GGA-PBE predicts that MnLa3Br3 (Pm-3m, cubic) (spins antiparallel between neighbouring (001) planes) has a calculated band-gap energy of 0.00 eV.
GLLB-SC predicts that Sn3HfO8 (P2/m, monoclinic) (-1.2% isotropic strain within the (001) plane) has a calculated band-gap energy of 3.99 eV.
HSE06@PBE gives SnSi2O6 (C2, monoclinic) ((001) biaxial strain, ε_∥ = -2.4%, ε_⊥ = 0) a calculated band-gap energy of 5.12 eV.
HSEsol gives InScO3 (R3c, rhombohedral) (-0.5% isotropic strain within the (10-10) plane) a calculated band-gap energy of 4.36 eV.